Calculated properties

Formula & Symmetry & Method & Calculated widest gap near the Fermi level [eV] & Calculated gap between filled and empty levels [eV] \\
\hline
B₄₈AuSi₁₅ & No. 8 & r²SCAN & 1.219 & 0.000 \\
Zn₄S₂SeTe & No. 115 & HSE06 & 1.992 & 1.992 \\